compound & system & functional & remark & isotropic ¹¹⁵In hyperfine coupling [MHz] & principal ¹¹⁵In hyperfine value (smallest in size) [MHz] & principal ¹¹⁵In hyperfine value (middle in size) [MHz] & principal ¹¹⁵In hyperfine value (largest in size) [MHz] \\
\hline
amorphous phase of InGaZnO₄ (270 K/ps quench) & In atom (neighbours O at 2.09, 2.11, 2.13, 2.15 and 2.25 Å; nearest metal Ga at 2.97 Å; 2.03 Å from the defect) at an O vacancy (charge +1; the missing O was bonded to 2 In and 1 Ga; nearest metals Ga at 1.8 Å, In at 2.0 Å, In at 2.5 Å, Ga at 3.5 Å and In at 3.5 Å) & LAK on r2SCAN geometries & not checked against measurements; a learned potential made the glass; the isotropic part lacks core polarization; this form is never the stable one in HSE06 & 311 & 287 & 289 & 358 \\
amorphous In-Zn-O with In:Zn = 1:3 & In atom (neighbours O at 2.07, 2.11, 2.18 and 2.21 Å; nearest metal Zn at 3.12 Å; 1.87 Å from the defect) with the most spin in its sphere at an O vacancy (charge +1; the missing O was bonded to 1 In and 3 Zn; nearest metals In at 1.9 Å, Zn at 2.2 Å, Zn at 2.5 Å, Zn at 2.5 Å and In at 3.3 Å) & r²SCAN & not checked against measurements; a learned potential made the glass; it may ionize in a larger cell; this method's Ga and In couplings were 30 to 70% too small in two measured radicals; the isotropic part lacks core polarization; this form is never the stable one in HSE06 & 2850 & 2792 & 2793 & 2965 \\
non-crystalline In–Ga–Zn oxide with [In]:[Ga]:[Zn] = 2:3:1 & In atom (neighbours O at 2.04, 2.06, 2.06, 2.13 and 2.64 Å; nearest metal Zn at 2.81 Å; 4.97 Å from the defect) at an O vacancy (charge +1; the missing O was bonded to 2 In and 1 Ga; nearest metals Ga at 1.8 Å, In at 2.5 Å, In at 2.5 Å, Zn at 2.9 Å and Ga at 3.0 Å) & HSE06 on r2SCAN geometries & not checked against measurements; a learned potential made the glass; it may ionize in a larger cell; this method's Ga and In couplings were 30 to 70% too small in two measured radicals; the isotropic part lacks core polarization; this form is never the stable one in HSE06 & 299 & 293 & 293 & 310 \\
amorphous In-Ga-O with In:Ga = 3:1 & In atom (neighbours O at 2.03, 2.09, 2.13 and 2.24 Å; nearest metal In at 2.90 Å; 2.02 Å from the defect) at an O vacancy holding one H (charge 0; as H on metal; the missing O was bonded to 2 In and 1 Ga; nearest metals In at 2.0 Å, In at 2.1 Å, In at 3.4 Å, In at 3.5 Å and In at 3.7 Å) & LAK on r2SCAN geometries & not checked against measurements; a learned potential made the glass; the isotropic part lacks core polarization; this form is never the stable one in HSE06 & 1433 & 1362 & 1367 & 1570 \\
amorphous In-Ga oxide (In:Ga = 1:2) & In atom (neighbours O at 2.13, 2.18, 2.22, 2.25 and 2.26 Å; H at 2.06 Å; nearest metal Ga at 3.08 Å; 2.06 Å from the defect) at an O vacancy holding one H (charge 0; as H on metal; the missing O was bonded to 2 In and 1 Ga; nearest metals Ga at 1.8 Å, In at 2.2 Å, In at 2.3 Å, Ga at 3.0 Å and Ga at 3.4 Å) & r²SCAN & not checked against measurements; a learned potential made the glass; this method's Ga and In couplings were 30 to 70% too small in two measured radicals; the isotropic part lacks core polarization; this form is never the stable one in HSE06 & 80.4 & 73.3 & 74.3 & 93.6 \\
amorphous In-Ga-Zn oxide (In:Ga:Zn = 3:1:2) & In atom (neighbours O at 2.08, 2.09, 2.12, 2.19 and 2.33 Å; nearest metal Ga at 3.15 Å; 2.22 Å from the defect) at an O vacancy (charge +1; the missing O was bonded to 4 In; nearest metals In at 1.9 Å, In at 2.2 Å, In at 2.3 Å, In at 2.4 Å and Ga at 3.4 Å) & LAK on r2SCAN geometries & not checked against measurements; a learned potential made the glass; it may ionize in a larger cell; the isotropic part lacks core polarization & 62.0 & 55.0 & 59.0 & 71.0 \\
non-crystalline In–Ga–Zn oxide with [In]:[Ga]:[Zn] = 3:1:1 & In atom (neighbours O at 2.10, 2.11, 2.28 and 2.29 Å; nearest metal Ga at 3.21 Å; 2.12 Å from the defect) with the most spin in its sphere at an O vacancy (charge +1; the missing O was bonded to 4 In; nearest metals In at 2.1 Å, In at 2.2 Å, In at 2.6 Å, In at 2.6 Å and In at 3.7 Å) & r²SCAN & not checked against measurements; a learned potential made the glass; it may ionize in a larger cell; this method's Ga and In couplings were 30 to 70% too small in two measured radicals; the isotropic part lacks core polarization; this form is never the stable one in HSE06 & 2256 & 2205 & 2212 & 2351 \\
non-crystalline In–Ga–Zn oxide with [In]:[Ga]:[Zn] = 1:2:1 & In atom (neighbours O at 2.18, 2.19, 2.20, 2.21, 2.24 and 2.27 Å; nearest metal Ga at 2.98 Å; 5.17 Å from the defect) at an O vacancy (charge +1; the missing O was bonded to 1 In and 2 Ga; nearest metals Ga at 1.8 Å, Ga at 2.3 Å, In at 3.3 Å, In at 3.3 Å and Ga at 3.5 Å) & LAK on r2SCAN geometries & not checked against measurements; a learned potential made the glass; the isotropic part lacks core polarization; this form is never the stable one in HSE06 & 42.2 & 41.3 & 41.5 & 43.9 \\
amorphous In-Ga-O with In:Ga = 1:5 & In atom (neighbours O at 2.06, 2.10, 2.18, 2.20, 2.28 and 2.41 Å; nearest metal Ga at 2.96 Å; 4.02 Å from the defect) at an O vacancy (charge +1; the missing O was bonded to 3 Ga; nearest metals Ga at 1.7 Å, Ga at 1.9 Å, Ga at 2.2 Å, Ga at 3.4 Å and Ga at 3.5 Å) & HSE06 on r2SCAN geometries & not checked against measurements; a learned potential made the glass; this method's Ga and In couplings were 30 to 70% too small in two measured radicals; the isotropic part lacks core polarization; this form is never the stable one in HSE06 & 65.0 & 62.1 & 62.2 & 70.6 \\
amorphous In-Zn-O with In:Zn = 1:5 & In atom (neighbours O at 2.04, 2.09, 2.11, 2.26 and 2.28 Å; nearest metal Zn at 3.05 Å; 4.78 Å from the defect) at an O vacancy holding two H (charge +1; as two H on metals; the missing O was bonded to 4 Zn; nearest metals Zn at 1.8 Å, Zn at 1.9 Å, Zn at 2.3 Å, Zn at 2.4 Å and Zn at 3.1 Å) & r²SCAN & a learned potential made the glass; the structure isn't a minimum in HSE06; this method's Ga and In couplings were 30 to 70% too small in two measured radicals; the isotropic part lacks core polarization; this form is never the stable one in HSE06 & -44.7 & -42.8 & -45.3 & -46.1 \\